First-principles data

According to HSE06, ordered K1.5Na0.5Mo0.5W0.5O4 in P3m1, trigonal (uniaxially strained by +1% along [11-20], zero transverse strain) (remark: doubtful: the cells may differ in a second way, such as a distortion that only some of them made, so their differences needn't come from the stated change) has a calculated band gap of 6.3 eV.
At the HSEsol level, BiAu2In in Pm, monoclinic (at 8 GPa) (remark: doubtful: it relaxed to a cell whose proportions differ from the given one's by over 8%) shows a calculated band gap of 0.0 eV.
According to r2SCAN, InCd2NaS4 in I-42m, tetragonal has a calculated band gap of 2.0 eV.
According to r2SCAN, HfVInC in P-3m1 (on the lattice of TiVInC) has a calculated band gap of 0.0 eV.